{"formula": "LiGaS₂ (lithium gallium sulfide)", "sg": "Pna2₁, #33", "case": "gap: G0W0, wavelength: 589, thickness: 500", "xc": "r2SCAN with independent particles and G0W0's gap, at long wavelengths", "long-wave refractive index by independent particles": 2.08, "long-wave birefringence by independent particles": 0.014}
{"formula": "Hf6IrSb2", "sg": "P-62m", "xc": "the Boltzmann equation for a metal (on r2SCAN's electron-phonon coupling, with PBEsol's spin-orbit correction)", "mean free path of electrons at 300 K in r2SCAN, with any correction for spin-orbit coupling [nm]": 3.7, "phonon-limited resistivity at 300 K in r2SCAN, with any correction for spin-orbit coupling [μΩ cm]": 51.94, "resistivity at 300 K of a square wire 8 nm wide in r2SCAN, with any correction for spin-orbit coupling [μΩ cm]": 24.8, "Drude lifetime of the electrons at 300 K [fs]": 7.82, "ratio of the highest to the lowest resistivity by direction in r2SCAN, with any correction for spin-orbit coupling": 7.51, "phonon-limited resistivity at 300 K along the best direction in r2SCAN, with any correction for spin-orbit coupling [μΩ cm]": 21.92}
{"formula": "KCuS", "sg": "Pnma, #62", "xc": "DFT (r2SCAN)", "lattice thermal conductivity in its best direction at 300 K by the Boltzmann equation in r2SCAN [W/(m K)]": 2.64}
{"formula": "Na₂HgS₂", "sg": "Pbca, #61", "xc": "r2SCAN+rVV10", "magnetic moment [μB per atom]": 0.00}
{"formula": "Sr2CdWO6", "sg": "P21/c", "xc": "DFT (r2SCAN)", "density [g/cm³]": 6.90, "energy above competing phases [meV/atom]": -6, "cohesive energy [eV/atom]": 5.60}
{"formula": "HoTa₃O₉", "sg": "P2₁/m, #11", "case": "(102̄) face", "xc": "DFT (r2SCAN)", "surface energy [J/m²]": 0.92}
{"formula": "D03-ordered Fe₃Co", "xc": "DFT (r2SCAN)", "formation energy [eV per atom]": -0.11}
{"formula": "AgMgGaTe₃", "sg": "Cc, #9", "case": "wavelength: 213, thickness: 1200, diameter: 40, bias: 3, gap: HSE06, bands: semilocal", "xc": "HSE06, with r2SCAN's spin-orbit correction", "calculated band gap in the photodiode [eV]": 1.43}
{"formula": "Cd₂Sn₂Sb₃P", "sg": "C2, #5", "xc": "Boltzmann equation in r2SCAN+rVV10", "share of the lattice thermal conductivity that is tunnelling between modes at 300 K by the Boltzmann equation in r2SCAN [%]": 1.38, "mean width of the phonons, as a share of their frequency, at 300 K by the Boltzmann equation in r2SCAN [%]": 1.64}
{"formula": "ZrPd₆Zn", "sg": "P4/mmm, #123", "xc": "DFT (r2SCAN)", "formation energy [eV per atom]": -0.61}
{"formula": "Th3Bi2As", "sg": "P-3m1", "xc": "r2SCAN+rVV10", "density [g/cm³]": 10.51, "energy above competing phases [meV/atom]": 24, "cohesive energy [eV/atom]": 5.56, "states at Fermi level [per eV per atom]": 0.83}
{"formula": "Li₂SrAg₂", "sg": "P4/mmm, #123", "case": "(110) face", "xc": "DFT (r2SCAN)", "surface energy [J/m²]": 0.60}
{"formula": "Tl₂MoF₅", "sg": "C2/c, #15", "xc": "hybrid DFT (HSE06)", "birefringence at 193 nm on HSE06's bands": 0.224, "refractive index at 193 nm on HSE06's bands": 2.26}
{"formula": "monazite-type calcium selenate", "xc": "r2SCAN+rVV10", "magnetic moment [μB per atom]": 0.00}
{"formula": "hcp Sc", "sg": "P63/mmc", "case": "gap: HSE06, wavelength: 365, period: 100, width: 30, height: 150", "xc": "r2SCAN, with independent particles", "film's refractive index n at 365 nm": 1.35, "film's extinction coefficient k at 365 nm": 2.39}
{"formula": "Hf₅Bi₄", "sg": "I4/m, #87", "xc": "r2SCAN+rVV10", "magnetic moment [μB per atom]": 0.21}
{"formula": "CuHg₂AlS₄", "sg": "I4̄, #82", "xc": "r2SCAN's bands fitted to HSE06's (with spin-orbit coupling)", "band gap of the bands used, in HSE06 with spin-orbit coupling [eV]": 1.37}
{"formula": "Ga₃O₃N", "sg": "R3̄m, #166", "xc": "r2SCAN+rVV10", "density [g/cm³]": 6.33, "energy above competing phases [meV/atom]": 42, "cohesive energy [eV/atom]": 4.90}
{"formula": "PbZrO₃ (lead zirconium oxide)", "sg": "R3̄, #148", "xc": "HSE06+D3", "magnetic moment [μB per atom]": 0.00}
{"formula": "Hf2N2S", "sg": "Immm", "xc": "Boltzmann equation in r2SCAN", "share of the lattice thermal conductivity that is tunnelling between modes at 300 K by the Boltzmann equation in r2SCAN [%]": 0.79, "ratio of the best direction's lattice thermal conductivity to the worst's at 300 K by the Boltzmann equation in r2SCAN": 2.30, "lattice thermal conductivity in its worst direction at 300 K by the Boltzmann equation in r2SCAN [W/(m K)]": 8.74, "mean width of the phonons, as a share of their frequency, at 300 K by the Boltzmann equation in r2SCAN [%]": 1.42, "mean lattice thermal conductivity at 300 K by the Boltzmann equation in r2SCAN [W/(m K)]": 15.70}
{"formula": "Sr₂AgIn₃", "sg": "Cm, #8", "xc": "r2SCAN, from the optical spectrum", "plasma energy of the free electrons [eV]": 3.44}
{"formula": "La4HfN5", "sg": "I4", "xc": "DFT (r2SCAN)", "volume [Å³ per atom]": 17.1}
{"formula": "IrPt₄", "sg": "R3̄m, #166", "case": "(0001) face", "xc": "DFT (r2SCAN)", "surface energy [J/m²]": 1.52}
{"formula": "HgZnS₂", "sg": "R3m, #160", "xc": "hybrid DFT (HSE06)", "magnetic moment [μB per atom]": 0.00}